[HSE06] GaAl3As2Sb2 in P-4m2: calculated lowest direct band-gap energy E_dir = 1.523 eV, m_h* (harmonic average over directions) = 0.201 m₀
[r2SCAN] B3As2Sb in Imm2 (remark: without LO-TO splitting): highest-frequency Γ mode without LO–TO splitting = 687 cm⁻¹
[LDA] WRh in P4/nmm: mean atomic volume = 14.3 Å^3/atom
[HLE17] antiferroelectric potassium cyanide, +6.75% shear, axes [001] and [100]: calculated band-gap energy = 6.42 eV